Cu2PdRhSc4 [R-3m]; r2SCAN; interband part of Im ε(ω) at a photon energy of 0.5 eV: 70; interband part of Im ε(ω) at a photon energy of 0.75 eV: 27; interband part of Im ε(ω) at a photon energy of 1 eV: 14; interband part of Im ε(ω) at a photon energy of 1.25 eV: 9.5; interband part of Im ε(ω) at a photon energy of 1.5 eV: 7.6; interband part of Im ε(ω) at a photon energy of 2 eV: 6.0